Computed values

elementary step O3* → O2* + O* on Cl-covered Rh(211) with 5.6 preadsorbed Cl atoms per nm², simulation cell of 1.07 nm² in the surface plane by r2SCAN+rVV10//rev-vdW-DF2 (remark: the same calculation in rev-vdW-DF2 missed its lab check on clean surfaces' barriers; an adsorbed state may be short-lived; no saddle, as the path falls straight to the products; the slab's lower magnetic state isn't used; a reactant or product has no intact minimum) => proposed-path peak energy vs. separately adsorbed products 1.37 eV